Zr3Ru2Pt (P4/mmm) (+2% biaxial strain in the (001) plane) was studied in LAK, where its electronic density of states near the Fermi level (within about 0.2 eV) equals 0.714 states/eV per atom.
Within mBEEF, Ta2Hf5 (C2/m) is found to have an electronic density of states near the Fermi level (within about 0.2 eV) of 1.127 states/eV per atom.
Cu2SiTe4 (I-42m) was studied in DFT-r2SCAN, where its electronic density of states near the Fermi level (within about 0.2 eV) equals 0.624 states/eV per atom.
RuCoSi (P4/nmm) was studied in DFT-r2SCAN, where its electronic density of states near the Fermi level (within about 0.2 eV) equals 0.770 states/eV per atom, its spin polarization ratio near the Fermi energy equals -6.30 % and its largest atomic spin magnetic moment equals 1.112 μB.
Within WC, YCu2Sn2 (P4/nmm) is found to have an electronic density of states near the Fermi level (within about 0.2 eV) of 0.314 states/eV per atom.
RhNiAgRu3 (Amm2) was studied in vdW-DF, where its electronic density of states near the Fermi level (within about 0.2 eV) equals 1.588 states/eV per atom.
Y3Ni2MnAl3 (P-62m) (biaxial ε_∥ = -1.5%, (0001) plane) was studied in MS-B86bl, where its electronic density of states near the Fermi level (within about 0.2 eV) equals 0.647 states/eV per atom, its spin polarization ratio near the Fermi energy equals 15.35 % and its largest atomic spin magnetic moment equals 3.062 μB.
Within DFT-PBEsol, Mn2S3 (R-3c) ((0001) biaxial strain, ε_∥ = -1.5%, ε_⊥ = 0) is found to have an electronic density of states near the Fermi level (within about 0.2 eV) of 0.548 states/eV per atom, a largest atomic spin magnetic moment of 1.935 μB, an E_strained − E_unstrained of 5.723 meV per atom and an average in-plane normal stress (+ tensile, − compressive) of -3.956 GPa.
Ca2Pd2GaSn3 (Cm) was studied in DFT-r2SCAN, where its electronic density of states near the Fermi level (within about 0.2 eV) equals 0.341 states/eV per atom.
Within revTPSS, Sc3Pt2In (P4/mmm) is found to have an electronic density of states near the Fermi level (within about 0.2 eV) of 0.677 states/eV per atom.
Co3Mo2Al (P4/mmm) (same cell size and shape as Ti3Mo2Al) was studied in WC, where its electronic density of states near the Fermi level (within about 0.2 eV) equals 1.076 states/eV per atom, its spin polarization ratio near the Fermi energy equals -17.52 % and its largest atomic spin magnetic moment equals 1.659 μB.
Within DFT-HSE06, Y3PbC (Pm-3m) (biaxial ε_∥ = -0.8%, (110) plane) is found to have an electronic density of states near the Fermi level (within about 0.2 eV) of 0.373 states/eV per atom.